Calculated properties

[HSE06] an O vacancy near the interface of SiO2 on the polar faces of 4H-SiC (model 3), 2.7 Å into the amorphous SiO2 from interface 1, the Si face, (0001), of 4H-SiC against SiO2, at a site bonded to 2 Si (remark: one site in one model; this method missed its lab check): spacing of the (q/q−1) and (q+1/q) charge transition levels, U_eff = ε(q/q−1) − ε(q+1/q), at q = +1 = -1.19 eV